| Crystal | Symmetry | Functional | Remark | Energy of mixing from Hg2SSe and Cd2SSe in the R3m structure [meV/atom] |
|---|---|---|---|---|
| monoclinic CdHg5S3Se3 | #8 | TM | doubtful: it includes the strain energy of another functional's geometry | 4.691 |